compound & symmetry & system & lab value & method & remark & ionization potential [eV] \\
\hline
Cd2 S2 Se1 Zn1(11$\bar{2}$0) surface & P3m1, #156 & 6.2 Å thick film & - & HSE06@PBE & - & 6.5 \\
AgCl & - & (001) film, about 11 Å thick, with Cu for the outermost Ag & - & r2SCAN & - & 5.4 \\
Pt1 Se4 Sn1 & C2/m, #12 & 2D sheet, 1-layer & - & HSEsol & - & 6.1 \\
S6 Sn2 Zr1 & - & neutral vacant S site ($\mathrm{Va_{S}}$) (next to 2 Sn and 1 Zr) in a sheet, 27-site supercell & - & r2SCAN & doubtful & 6.2 \\
GaAl3N4 & Cm & (010) surface, 6.3 Å film & - & PBEsol & - & 5.9 \\
Al2SeS & R3m & sheet, 3 layers & - & PBE+D3(BJ) & doubtful & 5.6 \\
α-cristobalite SiO$_2$(0 0 1) surface & - & 15.8 Å thick film & SiO2 (amorphous): ionisation energy = 9.4 eV & PBE+D3(BJ) & - & 8.1 \\
Al2 As1 P1(11$\bar{2}$0) surface & R3m, #160 & 4.0 Å thick film & - & r2SCAN & - & 6.1 \\
As2 Ga2 In1 Sb1(11$\bar{2}$0) surface & P3m1, #156 & 8.4 Å thick film & - & PBEsol & - & 4.8 \\
Sc2 Se2 Te1 & - & 2D sheet & - & PBE & doubtful & 5.5 \\
Br1 Sb2 Sc1 Se4 & - & 2D sheet & - & HSE06 & - & 5.6 \\
tetragonal ZrOS(1 0 0) surface & P4/nmm, #129 & 5.4 Å thick film & - & r2SCAN & - & 5.9 \\